Simulation summary

With r2SCAN, against HSE06's band edges, we obtain for P(Se) in chalcopyrite CuBSe2 a P acceptor level above the valence band maximum of 0.72 eV and an energy separation between the deepest defect level and the nearest band edge of 0.72 eV.
With r2SCAN, against HSE06's band edges, we obtain for P on Se's site in CdBeSe2 (I-42d) a P acceptor level above the valence band maximum of 0.81 eV and an energy separation between the deepest defect level and the nearest band edge of 0.81 eV.